DFT results

formula & case & functional & remark & log10 k$_{b}$ (s⁻¹ per site, unit coverages) at 300 °C & decadic logarithm of the reactive sticking coefficient at 300 °C in the absence of blocking by the layer \\
\hline
surface reaction SiH$_{3}$Cl* → SiH$_{2}$Cl* + H* over NiSi(111) (Ni/Si termination) at an iPr-amd coverage of 1.3 per nm² & 1.54 nm² cell, iPr-amd: N,N'-diisopropylacetamidinate & harmonic transition-state theory on RPBE//rev-vdW-DF2 & getting through the layer probably has a higher barrier; no saddle, as the path falls straight to the products & -2.3 & -14.3 \\